{"compound": "η-AuSn4", "space_group": "Ccce, no. 68", "system": "(010) slab, 5.9 Å film", "method": "HSE", "remark": "doubtful", "density of states N(E) averaged over approximately E_F ± 0.2 eV [states/eV per atom]": 0.423}